Calculated properties

## cubic OsAl intermetallic (#221), Li diffusing by the vacancy mechanism, Os sublattice, paired with V_Os, rich limits at the elemental references or the onset of spontaneous vacancy formation, other compounds not considered
PBEsol on r2SCAN geometries results
remark: the same calculation in r2SCAN missed its lab check; an upper bound; diffusion in real samples may be far faster
activation energy for diffusion including vacancy formation in the osmium-rich limit: 4.14 eV
activation energy for diffusion including vacancy formation in the aluminum-rich limit: 3.43 eV

## TaN (P-62m), Y migration by the vacancy mechanism, on Ta's site, paired with a vacancy of Ta, rich limits set by the pure elements or spontaneous vacancies, ignoring other compounds
RPBE on r2SCAN geometries results
remark: the same calculation in r2SCAN missed its lab check; may not be converged with the cell's size; diffusion in real samples may be far faster
activation energy for diffusion including vacancy formation in the tantalum-rich limit: 5.87 eV
activation energy for diffusion including vacancy formation in the nitrogen-rich limit: 3.91 eV

## cubic hafnium carbide (HfC) (#225), In diffusing by the vacancy mechanism, Hf sublattice, paired with V_Hf, rich limits at the elemental references or the onset of spontaneous vacancy formation, other compounds not considered
DFT (r2SCAN) results
remark: this method missed its lab check; a lower resting form isn't counted; a lower path may be missing; diffusion in real samples may be far faster
activation energy for diffusion including vacancy formation in the hafnium-rich limit: 11.89 eV
activation energy for diffusion including vacancy formation in the carbon-rich limit: 10.45 eV

## cubic NiAl intermetallic (#221), Cd diffusing by the vacancy mechanism, Ni sublattice, paired with V_Ni, rich limits at the elemental references or the onset of spontaneous vacancy formation, other compounds not considered
PBEsol on r2SCAN geometries results
remark: the same calculation in r2SCAN missed its lab check; an upper bound; diffusion in real samples may be far faster
activation energy for diffusion including vacancy formation in the nickel-rich limit: 3.65 eV
activation energy for diffusion including vacancy formation in the aluminum-rich limit: 2.53 eV

## cubic ruthenium silicide (RuSi) (#221), K diffusing by the vacancy mechanism, Si sublattice, paired with V_Si, rich limits at the elemental references or the onset of spontaneous vacancy formation, other compounds not considered
optB86b-vdW on r2SCAN geometries results
remark: the same calculation in r2SCAN missed its lab check; may not be converged with the cell's size; diffusion in real samples may be far faster
activation energy for diffusion including vacancy formation in the ruthenium-rich limit: 1.85 eV
activation energy for diffusion including vacancy formation in the silicon-rich limit: 2.45 eV

## trigonal tungsten carbide (W2C) (#162), Mn diffusing by the vacancy mechanism, W sublattice, paired with V_W, rich limits at the elemental references or the onset of spontaneous vacancy formation, other compounds not considered
DFT (r2SCAN) results
remark: this method missed its lab check; a lower path may be missing; diffusion in real samples may be far faster
activation energy for diffusion including vacancy formation in the tungsten-rich limit: 4.11 eV
activation energy for diffusion including vacancy formation in the carbon-rich limit: 4.07 eV

## orthorhombic rhodium silicide (RhSi) (#62), Ir diffusing by the vacancy mechanism, initial Ir substitution on the Si sublattice with an Si vacancy, most stable pair places Ir on a Rh site, setting b < a < c, chemical-potential bounds set by the pure elements or zero vacancy formation energy, no other compounds considered
DFT (r2SCAN) results
remark: this method missed its lab check; may not be converged with the cell's size; diffusion in real samples may be far faster
activation energy for diffusion including vacancy formation in the rhodium-rich limit: 1.56 eV
activation energy for diffusion including vacancy formation in the silicon-rich limit: 3.25 eV

## Zr (P63/mmc), Hf migration by the vacancy mechanism, on Zr's site, paired with a vacancy of Zr
optB86b-vdW on r2SCAN geometries results
remark: the same calculation in r2SCAN missed its lab check on differences between solutes
diffusion activation energy at the equilibrium vacancy concentration: 2.91 eV
activation energy of diffusion at a fixed vacancy concentration: 0.74 eV

## orthorhombic zirconium silicide (ZrSi2) (#63), Al diffusing by the vacancy mechanism, Si-site substitution with a V_Si partner, c < a < b setting, rich conditions bounded by elemental references or zero vacancy formation energy, other phases neglected
PBEsol on r2SCAN geometries results
remark: the same calculation in r2SCAN missed its lab check; diffusion in real samples may be far faster
activation energy for diffusion including vacancy formation in the zirconium-rich limit: 1.29 eV
activation energy for diffusion including vacancy formation in the silicon-rich limit: 2.43 eV

## tetragonal tungsten silicide (WSi2) (#139), Be diffusing by the vacancy mechanism, Si sublattice, paired with V_Si, rich limits at the elemental references or the onset of spontaneous vacancy formation, other compounds not considered
RPBE on r2SCAN geometries results
remark: the same calculation in r2SCAN missed its lab check; may not be converged with the cell's size; diffusion in real samples may be far faster
activation energy for diffusion including vacancy formation in the tungsten-rich limit: 2.34 eV
activation energy for diffusion including vacancy formation in the silicon-rich limit: 2.79 eV

## tetragonal niobium nitride (Nb4N3) (#139), Pt diffusing by the vacancy mechanism, Nb sublattice, paired with V_Nb, rich limits at the elemental references or the onset of spontaneous vacancy formation, other compounds not considered
DFT (r2SCAN) results
remark: this method missed its lab check; diffusion in real samples may be far faster
activation energy for diffusion including vacancy formation in the niobium-rich limit: 4.84 eV
activation energy for diffusion including vacancy formation in the nitrogen-rich limit: 3.21 eV

## cubic niobium carbide (NbC) (#225), Be diffusing by the vacancy mechanism, Nb sublattice, paired with V_Nb, rich limits at the elemental references or the onset of spontaneous vacancy formation, other compounds not considered
DFT (r2SCAN) results
remark: this method missed its lab check; diffusion in real samples may be far faster
activation energy for diffusion including vacancy formation in the niobium-rich limit: 6.49 eV
activation energy for diffusion including vacancy formation in the carbon-rich limit: 6.42 eV